Calculated properties

[EAM (force field)] TiAl2 (space group Cmmm), -2% biaxial strain in the (100) plane (remark: without LO-TO splitting): top optical phonon = 419 cm-1
[r²SCAN] Ba2CuO2F (space group R-3m, No. 166), (0001) plane strained biaxially by +2%, remaining dimensions unchanged (remark: without LO-TO splitting): top optical phonon = 629 cm-1